crystal, space group, case, method, remark, result
gaseous Cr(CO)5(SMe2), -, name: pentacarbonyl(dimethyl sulfide)chromium, ωB97X-D3(BJ), -, E_ZPE 3.322 eV
cristobalite-like GeSe₂, I4̄2d, "cobalt replacing germanium (Co_Ge), Δμi = 0 for all elements, relative to the elemental phases", DFT-HSE06, a hybrid suits this metal reservoir poorly; not checked against measurements, "energy of defect formation with the Fermi level at the gap centre 0.50 eV; favoured charge state with the Fermi energy at the middle of the band gap -2 e; E_f(q = 0, EF = E_VBM) 1.35 eV; E_f(q = -1, EF = E_VBM) 1.86 eV; E_f(q = -2, EF = E_VBM) 2.95 eV"
"Si(111), with one Cl on each top Si atom", -, "surface Si atom (bonded to 3 Si, and to F of the adsorbate; 5.4 Å below the adsorbate-free surface's top heavy atom) beside reacted XeF2 (split into Xe (with no bond to the surface) and 2 × F (on Si)), coverage 0.87 per nm²", r2SCAN+rVV10, other products may be lower, smallest bonded Si–Si distance 2.33 angstrom; longest Si–Si bond length 2.34 angstrom; d(Si–F_ads) 1.64 angstrom
"indium gallium oxide (amorphous, 2 In per 1 Ga)", -, "In atom (bonded to 6 O; 2.38 Å from the defect) at interstitial H (charge -1; as a hydroxyl; nearest metals In at 2.1 Å, In at 2.4 Å, In at 2.4 Å, In at 2.7 Å and In at 2.8 Å)", LAK on r2SCAN geometries, "such values missed their lab check, which had only other elements; a learned potential made the glass; the structure isn't a minimum in HSE06; it may ionize in a larger cell; metals trap two of the electrons, and in HSE06 such forms are almost never as stable as charge +1; the sign means little, as η is near 1", C_Q(¹¹⁵In) 154 MHz
"Sc_Rh in RhSi(011) (structure type MnP, Si termination, depth 3.3 Å)", -, indexed with b < a < c, BEEF-vdW on rescaled rev-vdW-DF2 geometries, the same calculation in rev-vdW-DF2 missed its lab check on pure metals, "ΔE_sub (Sc from Sc(s), Rh to Rh(s)) 0.87 eV"
ZnTe, -, "vacant Zn lattice site, defect charge -2, concentration 1e20 cm⁻³, carrier-phonon scattering not included", PBEsol (partly with r2SCAN force constants) + T-matrix and Boltzmann transport, the same calculation in r2SCAN missed its lab check on dopants that give free carriers; the defect's scattering is probably a little low; a lower structure may have been missed; this charge state may not be the stable one, reduction in lattice thermal conductivity at room temperature 53 %; extra thermal resistivity at room temperature 53 m K/kW
reaction Pt(CH2CHCH2)2* → Pt(CH2CHCH2)(CH2CHCH)* + H* on Si-terminated PtSi(011) (axes b < a < c) precovered with 3.8 CH2CHCH2 per nm², -, in-plane cell area 1.58 nm², harmonic transition-state theory on r2SCAN+rVV10//rev-vdW-DF2, "the same calculation in rev-vdW-DF2 missed its lab check on clean surfaces' barriers; the layer rearranges into a higher form than its reference, and a lower one may exist; may be too fast, as any rise to the separated fragments isn't counted", decadic logarithm of the forward rate coefficient in s⁻¹ at 200 °C -4.9; decadic logarithm of the forward rate coefficient in s⁻¹ at 300 °C -1.7; decadic logarithm of the forward rate coefficient in s⁻¹ at 400 °C 0.5
amorphous In-Ga-Zn-O (In:Ga:Zn = 3:1:1), -, "Ga atom (bonded to 4 O; 3.29 Å from the defect) at an O vacancy (charge +2; the missing O was bonded to 2 In and 1 Ga; nearest metals Ga at 1.7 Å, In at 2.1 Å, In at 2.3 Å, In at 3.2 Å and Ga at 3.3 Å)", LAK on r2SCAN geometries, such values missed their lab check; a learned potential made the glass, gallium-71 quadrupolar coupling C_Q -25.1 MHz